With DFT-r2SCAN, we obtain for orthorhombic Ba4InReO8 (space group Cmmm) an absolute value of the spin moment μ_S at the Re site (SOC included) of 0.86 μB. Calculations on monoclinic Na2CeO3 (space group C2/m) with r2SCAN shifted to the HSE06 gap yield a n(589 nm, E ⊥ ab) of 1.83, a RI at 589 nm (along b) of 1.95 and an a-axis refractive index at 589 nm of 1.96.